Calculated properties

Calculations on Dy2O2S (space group P-3m1) (temperature: 300) with HSE06 hybrid DFT yield a HSE06 κph(300 K) along the crystallographic c axis from the Peierls–Boltzmann equation of 10.78 W m-1 K-1. Calculations on AgZn3 (space group P-4m2) with r2SCAN meta-GGA yield a bulk modulus K of 101 GPa. Calculations on rhombohedral K₂BaMo₂O₈ (space group R3̄m) with r2SCAN+rVV10 yield a magnetic moment of 0.00 μB/atom. Calculations on monoclinic Nd₃Ni₂Sb₃O₁₄ (space group C2) (temperature: 300) with Boltzmann equation in PET-OMat, on a structure that the potential relaxed and DFT didn't (remark: without scattering by spins) yield an isotropic average of the lattice thermal conductivity κl at 300 K from MLP-based BTE calculations of 3.31 W m-1 K-1 and a mean phonon thermal conductivity κph at 300 K for isotopically pure material (Boltzmann transport, machine-learned force field) of 3.33 W m-1 K-1. With r2SCAN meta-GGA, we obtain for orthorhombic MgZnAl₂Sb₂Te₂ (space group Pmn2₁) a bulk modulus K of 48 GPa. Calculations on trigonal NiAu₃O₆ (space group P3₁21) with r2SCAN+U yield a formation enthalpy of -0.38 eV atom⁻¹. Calculations on cubic MgZn₃O₄ (space group Pm3̄m) with r2SCAN meta-GGA yield a bulk modulus K of 186 GPa. With r2SCAN meta-GGA, we obtain for trigonal LaSbSiO₆ (space group P312) (temperature: 300, grain: 20) a highest principal lattice thermal conductivity (LTC) at 300 K from an r2SCAN phonon BTE calculation of 10.18 W m-1 K-1, a mean κ_lat at 300 K with no phonon–isotope scattering (r2SCAN phonon BTE) of 9.48 W m-1 K-1, a 4ph scattering rate Γ_4ph normalised by the total rate for heat-carrying modes at 300 K (BTE with r2SCAN force constants) of 4.0 %, a mean free path above which phonons carry half of the heat at 300 K (Boltzmann transport, r²SCAN) of 32.5 nm, a r2SCAN phonon thermal conductivity in the a direction at 300 K from Boltzmann transport theory of 10.18 W m-1 K-1 and a κph(300 K) parallel to b from the Peierls–Boltzmann equation at the r²SCAN level of 10.18 W m-1 K-1.